Calculated properties

Compound; System; Theory; Remark; Transition-state level on the energy profile, with the gas-phase reactant as zero [eV]
HCHO* → HCO* + H* on Ru(0001) with 1.9 nm⁻² of preadsorbed 1,3-cyclohexadiene; 1.59 nm² cell, chd: 1,3-cyclohexadiene; rev-vdW-DF2; "this method missed its lab check on clean surfaces' barriers; any barrier to entering the layer is left out"; -1.36